## NH4La(C2O4)(SO4)·H2O in P2_1/c
r²SCAN with spin–orbit coupling results
valence spin splitting: 0.00 meV
valence spin splitting coefficient α: 0.00 eV Å
conduction spin splitting: 0.00 meV
conduction spin splitting coefficient α: 0.00 eV Å

## Ca1 Cu2 F12 in P-4m2
r²SCAN with spin–orbit coupling results
valence spin splitting: 0.00 meV
conduction spin splitting: 0.00 meV

## Na2 Pd3 S4 in Fddd
r²SCAN with spin–orbit coupling results
valence spin splitting: 0.00 meV
valence spin splitting coefficient α: 0.00 eV Å
conduction spin splitting: 0.00 meV
conduction spin splitting coefficient α: 0.00 eV Å

## bismuth trichloride in P-31m
r²SCAN with spin–orbit coupling results
valence spin splitting: 0.00 meV
valence spin splitting coefficient α: 0.00 eV Å
conduction spin splitting: 0.00 meV
conduction spin splitting coefficient α: 0.00 eV Å

## Cs4 O4 Pb1 in P2_1/c
r²SCAN with spin–orbit coupling results
valence spin splitting: 0.00 meV
valence spin splitting coefficient α: 0.00 eV Å
conduction spin splitting: 0.00 meV
conduction spin splitting coefficient α: 0.00 eV Å

## C16H20Br4CdN6O8 in P-1
r²SCAN with spin–orbit coupling results
valence spin splitting: 0.00 meV
valence spin splitting coefficient α: 0.00 eV Å
conduction spin splitting: 0.00 meV
conduction spin splitting coefficient α: 0.00 eV Å

## C4H2N5NaO in P2_1/c
r²SCAN with spin–orbit coupling results
valence spin splitting: 0.00 meV
valence spin splitting coefficient α: 0.00 eV Å
conduction spin splitting: 0.00 meV
conduction spin splitting coefficient α: 0.00 eV Å

## I5 Li3 Rb2 in C2/m
r²SCAN with spin–orbit coupling results
valence spin splitting: 0.00 meV
valence spin splitting coefficient α: 0.00 eV Å
conduction spin splitting: 0.00 meV
conduction spin splitting coefficient α: 0.00 eV Å

## Nb2Rh2GaSb in I-42d
r²SCAN with spin–orbit coupling results
valence spin splitting: 0.00 meV
valence spin splitting coefficient α: 0.06 eV Å
conduction spin splitting: 0.00 meV
conduction spin splitting coefficient α: 0.07 eV Å

## strontium metaniobate in C2/m
r²SCAN with spin–orbit coupling results
valence spin splitting: 0.00 meV
valence spin splitting coefficient α: 0.00 eV Å
conduction spin splitting: 0.00 meV
conduction spin splitting coefficient α: 0.00 eV Å

## La1 O6 Tl3 in P2_1/m
r²SCAN with spin–orbit coupling results
valence spin splitting: 0.00 meV
valence spin splitting coefficient α: 0.00 eV Å
conduction spin splitting: 0.00 meV
conduction spin splitting coefficient α: 0.00 eV Å

## Ga2 Pb1 S4 in Fddd
r²SCAN with spin–orbit coupling results
valence spin splitting: 0.00 meV
valence spin splitting coefficient α: 0.00 eV Å
conduction spin splitting: 0.00 meV
conduction spin splitting coefficient α: 0.00 eV Å

## LiSr2C3H in P4/mbm
r²SCAN with spin–orbit coupling results
valence spin splitting: 0.00 meV
valence spin splitting coefficient α: 0.00 eV Å
conduction spin splitting: 0.00 meV
conduction spin splitting coefficient α: 0.00 eV Å

## Al1 Mg1 S4 Y1 in Imma
r²SCAN with spin–orbit coupling results
valence spin splitting: 0.00 meV
valence spin splitting coefficient α: 0.00 eV Å
conduction spin splitting: 0.00 meV
conduction spin splitting coefficient α: 0.00 eV Å

## Ca2CdSnBr8 in P2/m
r²SCAN with spin–orbit coupling results
valence spin splitting: 0.00 meV
valence spin splitting coefficient α: 0.00 eV Å
conduction spin splitting: 0.00 meV
conduction spin splitting coefficient α: 0.00 eV Å

## C5H7Cl2NO2 in P2_1/c
r²SCAN with spin–orbit coupling results
valence spin splitting: 0.00 meV
valence spin splitting coefficient α: 0.00 eV Å
conduction spin splitting: 0.00 meV
conduction spin splitting coefficient α: 0.00 eV Å

## Au2 P2 Se6 Tl2 in C2/m
r²SCAN with spin–orbit coupling results
valence spin splitting: 0.00 meV
valence spin splitting coefficient α: 0.00 eV Å
conduction spin splitting: 0.00 meV
conduction spin splitting coefficient α: 0.00 eV Å

## Bi1 Cl1 S2 Sn1 in C2/m
r²SCAN with spin–orbit coupling results
valence spin splitting: 0.00 meV
valence spin splitting coefficient α: 0.00 eV Å
conduction spin splitting: 0.00 meV
conduction spin splitting coefficient α: 0.00 eV Å

## Ca1 Ge2 O6 Sn1 in C2/c
r²SCAN with spin–orbit coupling results
valence spin splitting: 0.00 meV
valence spin splitting coefficient α: 0.00 eV Å
conduction spin splitting: 0.00 meV
conduction spin splitting coefficient α: 0.00 eV Å

## Ag4 K2 S3 in C2/m
r²SCAN with spin–orbit coupling results
valence spin splitting: 0.00 meV
valence spin splitting coefficient α: 0.00 eV Å
conduction spin splitting: 0.00 meV
conduction spin splitting coefficient α: 0.00 eV Å

## LiBrO4·H2O in C2/c
r²SCAN with spin–orbit coupling results
valence spin splitting: 0.00 meV
valence spin splitting coefficient α: 0.00 eV Å
conduction spin splitting: 0.00 meV
conduction spin splitting coefficient α: 0.00 eV Å

## BaAg2GeF8 in P2/m
r²SCAN with spin–orbit coupling results
valence spin splitting: 0.00 meV
valence spin splitting coefficient α: 0.00 eV Å
conduction spin splitting: 0.00 meV
conduction spin splitting coefficient α: 0.00 eV Å

## Cs1 F4 H2 Tl1 in I422
r²SCAN with spin–orbit coupling results
valence spin splitting: 0.00 meV
conduction spin splitting: 130 meV
conduction spin splitting coefficient α: 0.67 eV Å

## Sr3CaTc2N6 in P-3m1
r²SCAN with spin–orbit coupling results
valence spin splitting: 0.00 meV
valence spin splitting coefficient α: 0.00 eV Å
conduction spin splitting: 0.00 meV
conduction spin splitting coefficient α: 0.00 eV Å